Calculated properties

With r2SCAN, we obtain for CaCo5P3 in Cmcm a nearest-neighbour Co–P distance of 2.13 Å and a nearest-neighbour Ca–P distance of 2.99 Å.
With r²SCAN+U+rVV10 shifted to the HSE06 gap, we obtain for trigonal VBrCl in P3m1 a no(589 nm) of 1.99 and a refractive index n in the crystallographic c direction at λ = 589 nm of 1.91.
With r2SCAN, we obtain for rhombohedral Mg₂Al₃TiS₈ in R-3m an electric field gradient Vzz at Mg of 0.189 ×10²¹ V/m², an EFG asymmetry parameter η at the Mg site of 0.20, a magnitude of e²qQ/h at the Mg site of 0.908 MHz, a highest nuclear quadrupole resonance frequency of magnesium of 0.270 MHz, an electric field gradient Vzz at Al of -0.44 ×10²¹ V/m² and an EFG asymmetry parameter η at the Al site of 0.84.
With r2SCAN, we obtain for rhombohedral BaSbO₃ in R-3 an electron band mass of 0.30 m0.
With r2SCAN, we obtain for orthorhombic Mg₂Ag₈Al in Immm an unscreened free-carrier plasma energy ħω_p of 6.25 eV, a lowest bare plasma energy over all polarisations of 4.78 eV, a lowest plasmon energy ħω_pl of 7.41 eV, a −ε′/ε″ (633 nm) of 3.0, an absorptance averaged over the solar spectrum in the opaque limit of 18 % and a light transmittance τv of a 10 nm layer of 41 %.
Calculations on orthorhombic BaP₂O₆ in P2₁2₁2₁ with r2SCAN yield a number of electrons in occupied 5p states per Ba atom of 6.0, a normalized first moment of the occupied Ba 5p projected density of states about the VBM of -9.87 eV, a number of electrons in occupied 3p states per P atom of 1.2, a normalized first moment of the occupied P 3p projected density of states about the VBM of -5.47 eV, a number of electrons in occupied 2p states per O atom of 5.1 and a normalized first moment of the occupied O 2p projected density of states about the VBM of -2.75 eV.
With r2SCAN, we obtain for hexagonal RhGa₂Al₆ in P-62m an average volume of rhodium atoms by Bader partitioning of 33.1 Å³, an average volume of gallium atoms by Bader partitioning of 25.7 Å³ and an average volume of aluminum atoms by Bader partitioning of 10.2 Å³.
Calculations on GeTaS3 in Pnma with r²SCAN+rVV10 yield an interband imaginary permittivity ε″ at 3 eV of 4.1 and an interband imaginary permittivity ε″ at 5 eV of 5.9.
With r2SCAN, we obtain for HfIr6Si4 in P-6m2 an interband imaginary permittivity ε″ at 0.5 eV of 35, an interband imaginary permittivity ε″ at 0.75 eV of 34, an interband imaginary permittivity ε″ at 1 eV of 22, an interband imaginary permittivity ε″ at 1.25 eV of 15, an interband imaginary permittivity ε″ at 1.5 eV of 15 and an interband imaginary permittivity ε″ at 2 eV of 22.
With r²SCAN+rVV10, we obtain for orthorhombic NaTl₂AgSe₂ in Ibam a calculated minimum direct band gap with spin-orbit coupling of 1.11 eV.
Calculations on cubic TiNbVIr in F-43m with r2SCAN yield a reflectivity at 450 nm of 66 %, a reflectivity at 550 nm of 64 %, a reflectivity at 633 nm of 61 % and a reflectivity at 650 nm of 61 %.
Calculations on orthorhombic Mo₁₂NiSi₃ in Pmmm with r2SCAN yield a formation energy from the elements of -0.24 eV/atom.